{"formula": "AlGeAsO6", "sg": "Pmn21", "xc": "r2SCAN+rVV10", "vertical energy gap from the conduction band edge to the next band up [eV]": 0.84, "smallest separation ΔE_min to the next band for near-edge hole states [eV]": 0.15, "m_h* along the lightest direction [m₀]": 1.19, "m_h* along the heaviest direction [m₀]": 2.06, "energy separation between the VBM and the opposite-spin valence band edge [eV]": 0.00, "VB1–VB2 splitting at the VBM [eV]": 0.43}
{"formula": "CdAs2O6", "sg": "P-31m", "xc": "r2SCAN+rVV10", "vertical energy gap from the conduction band edge to the next band up [eV]": 2.94, "smallest separation ΔE_min to the next band for near-edge hole states [eV]": 0.00, "m_h* along the lightest direction [m₀]": 1.50, "m_h* along the heaviest direction [m₀]": 1.79, "energy separation between the VBM and the opposite-spin valence band edge [eV]": 0.00, "VB1–VB2 splitting at the VBM [eV]": 0.18}
{"formula": "GaCl3 (gallium trichloride)", "sg": "Cmce", "xc": "r2SCAN", "vertical energy gap from the conduction band edge to the next band up [eV]": 0.55, "smallest separation ΔE_min to the next band for near-edge hole states [eV]": 0.00, "m_h* along the lightest direction [m₀]": 2.78, "m_h* along the heaviest direction [m₀]": 29.45, "energy separation between the VBM and the opposite-spin valence band edge [eV]": 0.00, "VB1–VB2 splitting at the VBM [eV]": 0.02}
{"formula": "orthorhombic beryllium silicon nitride", "xc": "r2SCAN", "vertical energy gap from the conduction band edge to the next band up [eV]": 0.62, "smallest separation ΔE_min to the next band for near-edge hole states [eV]": 0.00, "m_h* along the lightest direction [m₀]": 1.02, "m_h* along the heaviest direction [m₀]": 2.64, "energy separation between the VBM and the opposite-spin valence band edge [eV]": 0.00, "VB1–VB2 splitting at the VBM [eV]": 0.02}
{"formula": "Zn2TiO4", "sg": "I-42d", "xc": "r2SCAN+rVV10", "vertical energy gap from the conduction band edge to the next band up [eV]": 0.73, "smallest separation ΔE_min to the next band for near-edge hole states [eV]": 0.00, "m_h* along the lightest direction [m₀]": 2.88, "m_h* along the heaviest direction [m₀]": 5.50, "energy separation between the VBM and the opposite-spin valence band edge [eV]": 0.00, "VB1–VB2 splitting at the VBM [eV]": 0.15}
{"formula": "ZnMgO2", "sg": "P4/nmm", "xc": "r2SCAN", "vertical energy gap from the conduction band edge to the next band up [eV]": 2.73, "smallest separation ΔE_min to the next band for near-edge hole states [eV]": 0.00, "m_h* along the lightest direction [m₀]": 0.59, "energy separation between the VBM and the opposite-spin valence band edge [eV]": 0.00, "VB1–VB2 splitting at the VBM [eV]": 0.05}
{"formula": "Be3Zn2MgS6", "sg": "Pc", "xc": "r2SCAN", "vertical energy gap from the conduction band edge to the next band up [eV]": 0.25, "smallest separation ΔE_min to the next band for near-edge hole states [eV]": 0.00, "m_h* along the lightest direction [m₀]": 0.84, "m_h* along the heaviest direction [m₀]": 1.73, "energy separation between the VBM and the opposite-spin valence band edge [eV]": 0.00, "VB1–VB2 splitting at the VBM [eV]": 0.03}
{"formula": "HfGe2O6", "sg": "C2/c", "xc": "r2SCAN+rVV10", "vertical energy gap from the conduction band edge to the next band up [eV]": 1.87, "smallest separation ΔE_min to the next band for near-edge hole states [eV]": 0.04, "m_h* along the lightest direction [m₀]": 1.73, "m_h* along the heaviest direction [m₀]": 30.94, "energy separation between the VBM and the opposite-spin valence band edge [eV]": 0.00, "VB1–VB2 splitting at the VBM [eV]": 0.11}
{"formula": "GaSbO4 (gallium antimonate)", "sg": "P21/c", "xc": "r2SCAN+rVV10", "vertical energy gap from the conduction band edge to the next band up [eV]": 4.07, "smallest separation ΔE_min to the next band for near-edge hole states [eV]": 0.49, "m_h* along the lightest direction [m₀]": 1.27, "m_h* along the heaviest direction [m₀]": 2.05, "energy separation between the VBM and the opposite-spin valence band edge [eV]": 0.00, "VB1–VB2 splitting at the VBM [eV]": 0.61}
{"formula": "HgLi2Cl4", "sg": "Cmmm", "xc": "r2SCAN+rVV10", "vertical energy gap from the conduction band edge to the next band up [eV]": 3.57, "smallest separation ΔE_min to the next band for near-edge hole states [eV]": 0.01, "m_h* along the lightest direction [m₀]": 0.79, "m_h* along the heaviest direction [m₀]": 4.52, "energy separation between the VBM and the opposite-spin valence band edge [eV]": 0.00, "VB1–VB2 splitting at the VBM [eV]": 0.04}
{"formula": "ZnCl2 (zinc chloride)", "sg": "P42/mnm", "xc": "r2SCAN+rVV10", "vertical energy gap from the conduction band edge to the next band up [eV]": 2.74, "smallest separation ΔE_min to the next band for near-edge hole states [eV]": 0.21, "m_h* along the lightest direction [m₀]": 1.49, "m_h* along the heaviest direction [m₀]": 2.46, "energy separation between the VBM and the opposite-spin valence band edge [eV]": 0.00, "VB1–VB2 splitting at the VBM [eV]": 0.34}
{"formula": "Cs5HI4", "sg": "P4/m", "xc": "r2SCAN+rVV10", "vertical energy gap from the conduction band edge to the next band up [eV]": 0.02, "smallest separation ΔE_min to the next band for near-edge hole states [eV]": 1.12, "m_h* along the lightest direction [m₀]": 3.07, "m_h* along the heaviest direction [m₀]": 7.90, "energy separation between the VBM and the opposite-spin valence band edge [eV]": 0.00, "VB1–VB2 splitting at the VBM [eV]": 1.42}
{"formula": "Al3GaN4", "sg": "Cm", "xc": "r2SCAN+rVV10", "vertical energy gap from the conduction band edge to the next band up [eV]": 1.49, "smallest separation ΔE_min to the next band for near-edge hole states [eV]": 0.00, "m_h* along the lightest direction [m₀]": 0.59, "m_h* along the heaviest direction [m₀]": 3.14, "energy separation between the VBM and the opposite-spin valence band edge [eV]": 0.00, "VB1–VB2 splitting at the VBM [eV]": 0.07}
{"formula": "SiC (silicon carbide)", "sg": "P42/mnm", "xc": "r2SCAN", "vertical energy gap from the conduction band edge to the next band up [eV]": 3.18, "smallest separation ΔE_min to the next band for near-edge hole states [eV]": 0.00, "m_h* along the lightest direction [m₀]": 0.47, "m_h* along the heaviest direction [m₀]": 1.75, "energy separation between the VBM and the opposite-spin valence band edge [eV]": 0.00, "VB1–VB2 splitting at the VBM [eV]": 0.35, "measured": "SiC (phase not stated): hole mass = 1 m_e (mean value)"}
{"formula": "GeSe2O8", "sg": "P-3", "xc": "r2SCAN+rVV10", "vertical energy gap from the conduction band edge to the next band up [eV]": 1.90, "smallest separation ΔE_min to the next band for near-edge hole states [eV]": 0.33, "m_h* along the lightest direction [m₀]": 4.40, "m_h* along the heaviest direction [m₀]": 5.95, "energy separation between the VBM and the opposite-spin valence band edge [eV]": 0.00, "VB1–VB2 splitting at the VBM [eV]": 0.72}
{"formula": "LiBaTeF", "sg": "P4/nmm", "xc": "r2SCAN+rVV10", "vertical energy gap from the conduction band edge to the next band up [eV]": 0.50, "smallest separation ΔE_min to the next band for near-edge hole states [eV]": 0.00, "m_h* along the lightest direction [m₀]": 0.59, "m_h* along the heaviest direction [m₀]": 46.38, "energy separation between the VBM and the opposite-spin valence band edge [eV]": 0.00, "VB1–VB2 splitting at the VBM [eV]": 0.00}
{"formula": "Bi2Ga4O9", "sg": "Pbam", "xc": "r2SCAN+rVV10", "vertical energy gap from the conduction band edge to the next band up [eV]": 1.13, "smallest separation ΔE_min to the next band for near-edge hole states [eV]": 0.00, "m_h* along the lightest direction [m₀]": 1.86, "m_h* along the heaviest direction [m₀]": 16.81, "energy separation between the VBM and the opposite-spin valence band edge [eV]": 0.00, "VB1–VB2 splitting at the VBM [eV]": 0.07}
{"formula": "Ag3InF6", "sg": "R-3", "xc": "r2SCAN+rVV10", "vertical energy gap from the conduction band edge to the next band up [eV]": 2.64, "smallest separation ΔE_min to the next band for near-edge hole states [eV]": 0.00, "m_h* along the lightest direction [m₀]": 16.35, "m_h* along the heaviest direction [m₀]": 34.85, "energy separation between the VBM and the opposite-spin valence band edge [eV]": 0.00, "VB1–VB2 splitting at the VBM [eV]": 0.06}
{"formula": "VGaCl3", "sg": "R3c", "xc": "r2SCAN+rVV10", "vertical energy gap from the conduction band edge to the next band up [eV]": 0.32, "smallest separation ΔE_min to the next band for near-edge hole states [eV]": 0.01, "m_h* along the lightest direction [m₀]": 6.41, "m_h* along the heaviest direction [m₀]": 8.89, "energy separation between the VBM and the opposite-spin valence band edge [eV]": 0.00, "VB1–VB2 splitting at the VBM [eV]": 0.05}
{"formula": "SnGe4O25As6", "sg": "R-3", "xc": "r2SCAN+rVV10", "vertical energy gap from the conduction band edge to the next band up [eV]": 1.88, "smallest separation ΔE_min to the next band for near-edge hole states [eV]": 0.00, "m_h* along the lightest direction [m₀]": 3.80, "m_h* along the heaviest direction [m₀]": 8.29, "energy separation between the VBM and the opposite-spin valence band edge [eV]": 0.00, "VB1–VB2 splitting at the VBM [eV]": 0.00}
{"formula": "La6XeO12", "sg": "R-3", "xc": "r2SCAN+rVV10", "vertical energy gap from the conduction band edge to the next band up [eV]": 0.94, "smallest separation ΔE_min to the next band for near-edge hole states [eV]": 0.75, "m_h* along the lightest direction [m₀]": 1.40, "m_h* along the heaviest direction [m₀]": 2.46, "energy separation between the VBM and the opposite-spin valence band edge [eV]": 0.00, "VB1–VB2 splitting at the VBM [eV]": 0.98}
{"formula": "CaCu2O2", "sg": "I41/amd", "xc": "r2SCAN", "vertical energy gap from the conduction band edge to the next band up [eV]": 0.41, "smallest separation ΔE_min to the next band for near-edge hole states [eV]": 0.00, "m_h* along the lightest direction [m₀]": 1.29, "m_h* along the heaviest direction [m₀]": 4.47, "energy separation between the VBM and the opposite-spin valence band edge [eV]": 0.00, "VB1–VB2 splitting at the VBM [eV]": 0.00}
{"formula": "CuMgBeAlS4", "sg": "I-4", "xc": "r2SCAN", "vertical energy gap from the conduction band edge to the next band up [eV]": 0.56, "smallest separation ΔE_min to the next band for near-edge hole states [eV]": 0.01, "m_h* along the lightest direction [m₀]": 3.40, "m_h* along the heaviest direction [m₀]": 5.08, "energy separation between the VBM and the opposite-spin valence band edge [eV]": 0.00, "VB1–VB2 splitting at the VBM [eV]": 0.04}
{"formula": "GaAsO4 (gallium arsenate)", "sg": "P21/c", "xc": "r2SCAN+rVV10", "vertical energy gap from the conduction band edge to the next band up [eV]": 2.96, "smallest separation ΔE_min to the next band for near-edge hole states [eV]": 0.06, "m_h* along the lightest direction [m₀]": 2.27, "m_h* along the heaviest direction [m₀]": 9.34, "energy separation between the VBM and the opposite-spin valence band edge [eV]": 0.00, "VB1–VB2 splitting at the VBM [eV]": 0.15}
{"formula": "InBrCl2", "sg": "Cccm", "xc": "r2SCAN+rVV10", "vertical energy gap from the conduction band edge to the next band up [eV]": 0.36, "smallest separation ΔE_min to the next band for near-edge hole states [eV]": 0.00, "m_h* along the lightest direction [m₀]": 0.72, "m_h* along the heaviest direction [m₀]": 7.66, "energy separation between the VBM and the opposite-spin valence band edge [eV]": 0.00, "VB1–VB2 splitting at the VBM [eV]": 0.11}
{"formula": "TlHo3As4O16", "sg": "P-4m2", "xc": "r2SCAN+rVV10", "vertical energy gap from the conduction band edge to the next band up [eV]": 2.80, "smallest separation ΔE_min to the next band for near-edge hole states [eV]": 0.00, "m_h* along the lightest direction [m₀]": 2.56, "m_h* along the heaviest direction [m₀]": 6.53, "energy separation between the VBM and the opposite-spin valence band edge [eV]": 0.00, "VB1–VB2 splitting at the VBM [eV]": 0.22}
{"formula": "GeSi2O6", "sg": "C2/c", "xc": "r2SCAN+rVV10", "vertical energy gap from the conduction band edge to the next band up [eV]": 2.19, "smallest separation ΔE_min to the next band for near-edge hole states [eV]": 0.22, "m_h* along the lightest direction [m₀]": 1.72, "m_h* along the heaviest direction [m₀]": 4.56, "energy separation between the VBM and the opposite-spin valence band edge [eV]": 0.00, "VB1–VB2 splitting at the VBM [eV]": 0.42}
{"formula": "Cs3K(TeO3)2", "sg": "P-3m1", "xc": "r2SCAN+rVV10", "vertical energy gap from the conduction band edge to the next band up [eV]": 1.13, "smallest separation ΔE_min to the next band for near-edge hole states [eV]": 0.00, "m_h* along the lightest direction [m₀]": 2.44, "m_h* along the heaviest direction [m₀]": 18.83, "energy separation between the VBM and the opposite-spin valence band edge [eV]": 0.00, "VB1–VB2 splitting at the VBM [eV]": 0.20}
{"formula": "GaBi3O6", "sg": "Cmc21", "xc": "r2SCAN", "vertical energy gap from the conduction band edge to the next band up [eV]": 0.22, "smallest separation ΔE_min to the next band for near-edge hole states [eV]": 0.00, "m_h* along the lightest direction [m₀]": 2.32, "m_h* along the heaviest direction [m₀]": 4.26, "energy separation between the VBM and the opposite-spin valence band edge [eV]": 0.00, "VB1–VB2 splitting at the VBM [eV]": 0.06}
{"formula": "wurtzite MgS", "sg": "P63mc", "xc": "r2SCAN", "vertical energy gap from the conduction band edge to the next band up [eV]": 1.27, "smallest separation ΔE_min to the next band for near-edge hole states [eV]": 0.03, "m_h* along the lightest direction [m₀]": 0.59, "m_h* along the heaviest direction [m₀]": 3.30, "energy separation between the VBM and the opposite-spin valence band edge [eV]": 0.00, "VB1–VB2 splitting at the VBM [eV]": 0.12}
{"formula": "InAsO4 (indium arsenate)", "sg": "P21/c", "xc": "r2SCAN+rVV10", "vertical energy gap from the conduction band edge to the next band up [eV]": 3.12, "smallest separation ΔE_min to the next band for near-edge hole states [eV]": 0.00, "m_h* along the lightest direction [m₀]": 2.09, "m_h* along the heaviest direction [m₀]": 10.67, "energy separation between the VBM and the opposite-spin valence band edge [eV]": 0.00, "VB1–VB2 splitting at the VBM [eV]": 0.12}
{"formula": "V5Ag8Na2Rb3Cs2O20", "sg": "C2", "xc": "r2SCAN+rVV10", "vertical energy gap from the conduction band edge to the next band up [eV]": 0.23, "smallest separation ΔE_min to the next band for near-edge hole states [eV]": 0.03, "m_h* along the lightest direction [m₀]": 1.18, "m_h* along the heaviest direction [m₀]": 3.31, "energy separation between the VBM and the opposite-spin valence band edge [eV]": 0.00, "VB1–VB2 splitting at the VBM [eV]": 0.23}